Computed values

r²SCAN predicts that Mg2Au4InSn (R-3m) has a Sn 5s orbital occupancy per atom of 1.7, an occupied Sn 5s band center relative to the Fermi level of -7.53 eV, a Sn 5p orbital occupancy per atom of 3.3 and an occupied Sn 5p band center relative to the Fermi level of -4.02 eV.

r²SCAN gives Hf4TaIn3 (I4/mmm) a shortest Hf–In bond length of 3.05 Å, a shortest Hf–Ta bond length of 3.05 Å and a nearest-neighbour spacing d(In–In) of 3.08 Å.

r²SCAN predicts that Na2Ho2B2TeO10 (P2_1/c) has a bulk-to-shear modulus ratio of 2.25, a v_l of 5.62 km/s, a transverse acoustic velocity of 2.97 km/s, a v_m of 3.32 km/s, a Θ_D of 433 K and a minimum lattice thermal conductivity κ_min of 1.2 W/mK.

HSE06 gives ZnGeSe2 (R3m) a computed energy band gap of 1.61 eV.

r²SCAN gives Ca2PtO4 (Pbca) a m_e* along b of 1.4 m0 and an electron effective mass along a of 1.7 m0.

r²SCAN gives Sc5IrAg4 (P4/mmm) an unscreened plasma frequency of 4.77 eV, an RMS Fermi velocity of 4.88 ×10⁵ m/s, a λ × ρ_0 of 11.1 ×10⁻¹⁶ Ω m², a lowest Drude plasma frequency of 4.22 eV, a largest intraband plasma frequency of 5.02 eV and a product of bulk resistivity and mean free path (ρ_0λ) along the optimal axis of 10.2 ×10⁻¹⁶ Ω m².

r²SCAN predicts that Co3PdSb8 (P2/m) has a real dielectric function ε_1(633 nm) of 14 and an Im(ε) at 633 nm of 24.

r2SCAN + SOC predicts that YCuSe2 (C2/m) has a split-off energy Δ_so of 0.21 eV, a valence-band spin splitting of 0.00 meV, a coefficient α of the SOC-induced valence-band spin splitting of 0.00 eV Å, a spin-orbit-induced spin splitting in the conduction band of 0.00 meV and a CB spin-splitting coefficient α of 0.00 eV Å.

r²SCAN predicts that BaPt2GeBi (P2_1/m) has an average Bader charge of Ba of 1.33 e, an average Bader charge of Pt of -0.94 e, an average Bader charge of Ge of 0.38 e and an average Bader charge of Bi of 0.18 e.

r2SCAN+rVV10 predicts that La3InS6 (Cmc2_1) has a ∂E_g/∂p of 0.0 meV/GPa, a computed band gap volume deformation potential of 0.00 eV, a computed rate of change of the minimum vertical gap with the natural logarithm of volume of 0.78 eV and a hydrostatic bulk modulus of 61.3 GPa.

r2SCAN+rVV10 gives C8H5BrO3 (P2_1/c) a C 2p orbital occupancy per atom of 2.6, an occupied C 2p band center relative to the valence band maximum of -5.51 eV, a H 1s orbital occupancy per atom of 0.7, an occupied H 1s band center relative to the valence band maximum of -6.53 eV, an O 2p orbital occupancy per atom of 4.6 and an occupied O 2p band center relative to the valence band maximum of -4.24 eV.

r²SCAN predicts that Ni6RhZn (Fmmm) has a N(E_F) of 0.83 per eV per atom.

r²SCAN gives GaAl2Ge (R3m) a N(E_F) of 0.23 per eV per atom.

r²SCAN gives LaHfAu2Ga2 (P-6m2) a cell volume per atom of 20.9 Å^3/atom.

r2SCAN+rVV10 shifted to the HSE06 gap predicts that CuPdBr6 (C2/m) has an index of refraction at 38° to the a-axis for a wavelength of 589 nm of 2.84, a RI at 589 nm (along b) of 3.39 and a 589 nm refractive index for polarization 50° off the c-axis of 4.98.

r²SCAN gives Y6MnAl2 (P-62m) an Al quadrupolar coupling constant C_Q (absolute value) of 12.3 MHz and a highest nuclear quadrupole resonance frequency of aluminum of 3.69 MHz.

r²SCAN predicts that LaCo3Ge2 (P6_3/mmc) has an average atomic basin volume of lanthanum from Bader analysis of 22.7 Å^3, an average atomic basin volume of cobalt from Bader analysis of 12.9 Å^3 and an average atomic basin volume of germanium from Bader analysis of 19.1 Å^3.

r²SCAN predicts that Sc2MgSb2 (P4/mbm) has a cell volume per atom of 23.6 Å^3/atom.

r²SCAN gives BaTiTeO6 (P312) a bulk-to-shear modulus ratio of 2.36, a v_l of 5.53 km/s, a transverse acoustic velocity of 2.88 km/s, a v_m of 3.22 km/s, a Θ_D of 387 K and a minimum lattice thermal conductivity κ_min of 1.0 W/mK.

r²SCAN predicts that Sr2Mg5Ga3 (Cmc2_1) has a 4d-projected local density of states at the Fermi level per eV per strontium atom of 0.53, a 4s-projected local density of states at the Fermi level per eV per gallium atom of 0.020 and a 4p-projected local density of states at the Fermi level per eV per gallium atom of 0.77.

r²SCAN predicts that Hf4Cu2S (C2/m) has an unscreened plasma frequency of 3.28 eV, an RMS Fermi velocity of 3.41 ×10⁵ m/s, a λ × ρ_0 of 16.4 ×10⁻¹⁶ Ω m², a lowest Drude plasma frequency of 2.56 eV, a largest intraband plasma frequency of 4.20 eV and a product of bulk resistivity and mean free path (ρ_0λ) along the optimal axis of 9.99 ×10⁻¹⁶ Ω m².

r2SCAN+rVV10 predicts that C8H17B10NO (P2_1) has a N quadrupolar coupling constant C_Q (absolute value) of 4.27 MHz and a highest nuclear quadrupole resonance frequency of nitrogen of 3.43 MHz.

r²SCAN predicts that HfZrNi (Ima2) has a nearest-neighbour spacing d(Ni–Ni) of 2.62 Å, a shortest Hf–Ni bond length of 2.72 Å and a shortest Zr–Ni bond length of 2.74 Å.

r²SCAN predicts that Tl3BeF5 (I4/mcm) has a CBM effective mass of 0.56 m0.

r²SCAN gives FeGaAl (I4mm) a volume-normalized absorption cross section of a small nanosphere in water (400–700 nm) of 6.9 μm²/μm³ and a volume-normalized absorption cross section of a small nanosphere in water (700–1350 nm) of 2.3 μm²/μm³.

r²SCAN predicts that MgGa9Al2 (P6/mmm) has a N(E_F) of 0.42 per eV per atom.

r2SCAN+U gives Pb2ZnFeO6 (R3) an enthalpy of formation of -1.31 eV atom⁻¹.

r²SCAN predicts that TiCo2Zn (P4/mmm) has an avg. Im ε_inter for λ from 800 to 2500 nm of 15.

r²SCAN predicts that SrCaPdSi3 (Fmmm) has an average Bader charge of Sr of 1.37 e, an average Bader charge of Ca of 1.45 e, an average Bader charge of Pd of -1.18 e and an average Bader charge of Si of -0.55 e.

r2SCAN+U predicts that MgTi2O4 (P1) has an average Bader charge of Mg of 1.75 e, an average Bader charge of Ti of 2.03 e and an average Bader charge of O of -1.45 e.

r²SCAN gives ScAlSi (Cmcm) a N(E_F) of 0.30 per eV per atom.

r²SCAN predicts that SrPd2AsP (I4mm) has a cell volume per atom of 18.7 Å^3/atom.